Simulation summary

Compound, Symmetry, Case, lab value, Theory, Remark, Result
Tl3GeF7, P4/mbm, (001) in-plane biaxial strain of +0.8%, -, LDA, -, calculated band gap 3.35 eV
orthorhombic BaCl2, Pnma, -, -, LDA+SOC, -, calculated smallest direct gap 4.713 eV
Sn3Ge3P5N3, P-6, -, -, RPBE, -, density of states within about 0.4 eV of the Fermi level 0.232 states/eV per atom
ordered Sn0.125Si0.875, R3, at p = 6 GPa, -, GGA-PBEsol, -, lowest optical phonon at the zone centre (negative if imaginary) 50.01 cm⁻¹
HfSiCSn, P3m1, -, -, rVV10, -, formation energy 0.39 eV per atom
BrF3, Cmc21, -, -, PBE+D3, -, calculated band gap 2.08 eV
HfGeSi2O8, P3m1, -, -, GGA-PBE, -, volume 21.2 Å³ per atom
PbWO4, I4_1/amd, -, -, r²SCAN, -, lowest optical phonon at the zone centre (negative if imaginary) 46.50 cm⁻¹
rutile TiO2, -, "+4.5% strain along the [110] axis, no transverse cell relaxation", "unstrained TiO2 (rutile, P42/mnm): highest zone-centre phonon 826 cm⁻¹ (single crystal, B2g mode)", GGA-PBEsol, without LO-TO splitting, highest zone-center phonon 756 cm⁻¹
MnCoC2O6, R-3, -, -, LDA, not the ground state, volume 9.0 Å³ per atom
ordered InSe0.5S0.5, P-3m1, -, -, PBE+D3(BJ), -, electron effective mass 0.10 electron masses
Ni2Cu3, C2/m, uniaxially strained by -2% along [100], -, EAM (force field), -, volume 11.5 Å³ per atom